MgNb$_2$Si$_2$(201) surface (#127) by DFT (r2SCAN) → workfunction 4.33 eV
tantalum monoboride(110) surface (#141) by DFT (r2SCAN) → workfunction 4.31 eV [experiment: TaB (Cmcm): work function 2.9 eV]
HfTa2N (Immm), (010) surface by r2SCAN+rVV10 → workfunction 4.16 eV
V$_2$CrFe(331) surface (#225), spin polarization neglected by DFT (PBEsol) → workfunction 4.33 eV
Sc$_2$MoTc$_3$(10$\bar{1}$2) surface (#194) by DFT (r2SCAN) → workfunction 3.67 eV
MgBeBN(0001) surface (#164) by DFT (r2SCAN) → workfunction 2.87 eV
LiPd$_2$Ga(001) surface (#123) by DFT (r2SCAN) → workfunction 3.55 eV
LaMg$_2$Bi$_2$(01$\bar{1}$3) surface (#164) by r2SCAN+rVV10 → workfunction 3.47 eV
ReRuOs (Cmcm), (010) surface by DFT (r2SCAN) → workfunction 4.79 eV
HfCuSi(112) surface (#62) by DFT (PBEsol) → workfunction 4.36 eV
HgCd$_2$(21$\bar{3}$0) surface (#194) by r2SCAN+rVV10 → workfunction 4.18 eV
Sc3Sb2S (P-3m1), (10-12) surface by DFT (r2SCAN) → workfunction 3.68 eV
IrAlSi(211) surface (#64) by DFT (r2SCAN) → workfunction 4.68 eV
Cs$_2$CrTe$_2$(130) surface (#72) by DFT (r2SCAN) → workfunction 1.97 eV
Ta$_6$PtAl(201) surface (#200) by DFT (r2SCAN) → workfunction 4.28 eV
VWMo(11$\bar{2}$0) surface (#156) by DFT (r2SCAN) → workfunction 4.69 eV
Sc$_4$Ge$_2$O$_4$Te(001) surface (#139) by DFT (r2SCAN) → workfunction 5.76 eV
Ca2CoMnN2 (P42/mnm), (001) surface by DFT (r2SCAN) → workfunction 2.80 eV
dihafnium nitride(10$\bar{1}$7) surface (#166) by r2SCAN+rVV10 → workfunction 3.58 eV
rock-salt CdTe (Fm-3m), (100) surface by r2SCAN+rVV10 → workfunction 5.05 eV [experiment: CdTe (F-43m): work function 5.7 eV (p-type, approximate value)]
Mo4ReSi3 (I4/mcm), (321) surface by DFT (r2SCAN) → workfunction 4.47 eV
YW$_4$C$_4$(100) surface (#87) by DFT (r2SCAN) → workfunction 3.38 eV
Mo2N (I41/amd), (100) surface by DFT (r2SCAN) → workfunction 3.96 eV [experiment: Mo2N (phase not stated): work function 5.33 eV]
CoNi4 (I4/m), (001) surface by DFT (r2SCAN) → workfunction 4.84 eV
Fe3Ni2Cu3 (P4/mmm), (103) surface by DFT (r2SCAN) → workfunction 4.62 eV
ordered W$_{0.5}$Mo$_{0.5}$Tc(210) surface (#225) by DFT (r2SCAN) → workfunction 4.28 eV
CsCo$_2$As$_2$(001) surface (#139), spin polarization neglected by DFT (r2SCAN) → workfunction 1.56 eV
NbO2 (I41/a), (110) surface by r2SCAN+rVV10 → workfunction 3.88 eV
YPdSi$_2$(041) surface (#63) by r2SCAN+rVV10 → workfunction 4.40 eV
Ti$_2$MoC$_2$O(10$\bar{1}$0) surface (#194) by DFT (PBEsol) → workfunction 3.68 eV
ditungsten nitride(0001) surface (#194) by DFT (r2SCAN) → workfunction 5.73 eV
rocksalt zirconium nitride(100) surface by DFT (r2SCAN) → workfunction 2.10 eV [experiment: ZrN (Fm-3m): work function 3.9 eV]